DFT results

crystal & system & functional & remark & transition-state H–O distance (reacting atoms) [Å] & transition-state C–O distance (reacting atoms) [Å] & transition-state C–H distance (reacting atoms) [Å] \\
\hline
amorphous SiO2 with 4.1 OH per nm² & reaction [CO2]H* + RuO4 → [CO2]ORuO2(OH)* at a full inhibitor layer of HCOOH (bound by HCOOH + OH* → CHO2* + H2O; 4.1 per nm²), 1.45 nm² cell & r2SCAN+rVV10 & an unconfirmed saddle; one patch of a glass that a learned potential made; the slab has a lower form & 1.27 & 2.06 & 1.29 \\